Computed values

Compound; Space group; System; Functional; Calculated E_gap [eV]
GeIn2; Fm-3m, #225; (110) surface, 9.5-Å-thick slab; DFT-PBEsol; 0.0